We ran DFT (r2SCAN) on C15 NaPt2 and found that its free-carrier plasma energy averaged over all directions is 5.554 eV and its ⟨ρλ⟩ (orientational average) is 12.99 10⁻¹⁶ Ω m². When Li2PtH6 (Fm-3m, no. 225) is calculated with DFT (LDA) (remark: without LO-TO splitting), the top zone-centre optical mode is 2144 cm-1. When ZrMo3S6Te2 (P3m1) is calculated with rev-vdW-DF2, the calculated E_gap is 0.00 eV. We ran PET-OMAD-S (machine-learned potential) on KNaIn2I4 (P2/m, no. 10) and found that its ΔE_f is -0.98 eV/atom. When LiNbO3-type MgSnO3 is calculated with SOGGA11-X, the calculated lowest direct band-gap energy E_dir is 6.284 eV. We ran MN15 on Cu2CdGeTe4 (I-42m, no. 121) and found that its calculated lowest direct band-gap energy E_dir is 2.013 eV. When FeRu3Ga12 (Amm2, no. 38) (+1.2% biaxial strain parallel to (001)) is calculated with DFT (PBEsol), the mean atomic volume is 17.1 Å³ per atom. When FeB2 (Pnma, no. 62) (under 5 GPa) is calculated with DFT (r2SCAN), the wavenumber of the lowest-lying optical phonon at the Brillouin zone centre (negative if imaginary) is 254.7 cm-1, the Tr(κ_L)/3 at 300 K is 57.91 W/(m K) and the lattice thermal conductivity (κ_xx + κ_yy + κ_zz)/3 at 300 K with one isotope per element is 60.78 W/(m K). When LaZrAs (P4/nmm, no. 129) is calculated with DFT (r2SCAN), the density of states within about 0.2 eV of the Fermi energy is 0.804 states/eV per atom, the free-carrier plasma energy averaged over all directions is 2.543 eV, the basal-plane Drude plasma energy ħω_p is 2.764 eV, the Drude ħω_p (c-axis component) is 2.028 eV, the ⟨ρλ⟩ (orientational average) is 26.76 10⁻¹⁶ Ω m² and the basal-plane ρλ is 23.90 10⁻¹⁶ Ω m². We ran SevenNet-l3i5 (machine-learned potential) on CuGaSTe (I212121, no. 24) and found that its ΔE_f is -0.38 eV/atom. In the lab, GeSe2 (amorphous) shows an optical gap of 2.25 eV. When GeSe2 (R-3m) is calculated with rev-vdW-DF2, the calculated E_gap is 0.00 eV. We ran SCAN+rVV10 on GeTe2 (P-3m1, no. 164) and found that its density of states within about 0.2 eV of the Fermi energy is 0.532 states/eV per atom and its average Fermi velocity is 11.69 10⁵ m/s.